Compound & Symmetry & Case & Functional & Remark & Result \\
\hline
InGaAl₂P₄(11-20) slab & R3m & 5.9 Å thick film & HSE06+D3(BJ) & - & VBM depth below vacuum 6.0 eV \\
Ti4TaMo2Al9 & Pmmm & - & r2SCAN+rVV10 & doubtful: it includes the strain energy of another functional's geometry & ΔE_f -0.4 eV per atom \\
Fe₃CoNi₂ & C2/m & - & MEAM (force field) & doubtful: it relaxed to a cell whose proportions differ from the given one's by over 8% & K_0 191 GPa \\
Mg₂Zn₃O₅ & Cm & Ga_Zn (site 3 of 3), 1 out of 9 & DFT (PBEsol) & - & lattice parameter a 10.75 Å; b lattice parameter 3.249 Å; c lattice constant 7.897 Å; doped-site bond distance d_avg, averaged over the 4 nearest neighbours 1.890 Å; relative change in mean atomic volume 0.879 % \\
Hf5Zr & P-6m2 & (11-20) surface, 6.3 Å film & DFT (PBEsol) & - & work function Φ 3.2 eV \\
RuNiAl₄(11-20) slab & R-3m & 8.1 Å thick film & DFT (LDA) & - & calculated E_g 0.0 eV \\
WMoO₆ & Pm & - & DFT (r2SCAN) & doubtful & CBM effective mass 0.71 mₑ \\
BaMn₂As₂ & I4/mmm & v_Ba⁰, supercell of 25 atoms & DFT (PBEsol) & - & density of states N(E) averaged over approximately E_F ± 0.4 eV 0.460 states/eV per atom; total spin moment m_s of the cell 0.000 Bohr magnetons; highest spin moment of any atom 2.998 Bohr magnetons \\
HfZrO₄(110) slab & I4₁/a & 7.1 Å thick film & DFT (PBE) & - & VBM depth below vacuum 5.8 eV \\
normal spinel Mg₂TiO₄ & Fd-3m & v_Ti⁰, supercell of 28 atoms & DFT (PBE) & - & avg. 1NN radial relaxation around the defect (+ outward, − inward) 0.314 Å; max. displacement of host atoms 0.323 Å \\
Na₃Li₃Bi₂ & P-6m2 & - & HSE06@PBE & - & calculated largest spacing between adjacent energy levels near the Fermi level 0.606 eV; calculated E_gap (HOMO-LUMO) 0.606 eV \\
ScCu₂N₂I(11-20) slab & P-6m2 & 8.1 Å thick film & DFT (r2SCAN) & - & work function Φ 4.6 eV \\
Fe₂AsI & P4mm & isolated sheet, 2L & DFT (LDA) & doubtful & work function Φ 5.3 eV \\
Nb₄Se₅S₃ & - & isolated sheet & rSCAN & - & density of states N(E) averaged over approximately E_F ± 0.4 eV 0.611 states/eV per atom \\
HfSSe & P3m1 & - & PBE0@PBE & - & calculated E_g 2.0 eV \\
theta-Al₂Cu & I4/mcm & Cd_Al, 1 out of 16 & DFT (PBE) & - & substitution energy 0.6 eV \\